r²SCAN predicts that a Sn substitutional on In (Sn_{In}) in indium phosphide (charge +1, atom: P with 1 Sn at 2.53 Å and 3 In at 2.60 Å, 2.5 Å from the defect) has a net Bader charge on P in the ground state of -0.82 e and a change in P Bader charge relative to the perfect crystal of 0.00 e.